Computed values

r2SCAN meta-GGA gives ThGeSe (I4/mmm) a formation energy of -1.4 eV per atom.
r2SCAN+rVV10 gives Hf2ZrN4 (Pnma) a formation energy of -1.9 eV per atom.
r2SCAN+rVV10 predicts that K3ScSb2 (Ibam) has a formation energy of -0.8 eV per atom.
Experiment gives CuGaSe2 (I-42d) a formation enthalpy of -316.6 kJ/mol. r2SCAN+rVV10 gives CuAu-type CuGaSe2 a formation energy of -0.6 eV per atom.
r2SCAN meta-GGA gives Sc4Tc6Si8C (P1) (no spin) a formation energy of -0.7 eV per atom.
r2SCAN meta-GGA gives MoMn2P12 (C2/c) a formation energy of -0.3 eV per atom.
r2SCAN+rVV10 gives Ba4LaIn4Bi5 (P4nc) a formation energy of -0.9 eV per atom.
optB86b-vdW predicts that Ag2HgSe2 (P2_1/c) has a formation energy of -0.1 eV per atom.
r2SCANh predicts that AgHg12Cd11O24 (C2/m) has a formation energy of -0.8 eV per atom.
r2SCAN meta-GGA predicts that TaSb3O7 (P21) has a formation energy of -1.9 eV per atom.
r2SCAN+rVV10 predicts that Ta3O6N (C2/m) has a formation energy of -2.8 eV per atom.
r2SCAN meta-GGA gives Ti2SnN (P6_3/mmc) a formation energy of -1.2 eV per atom.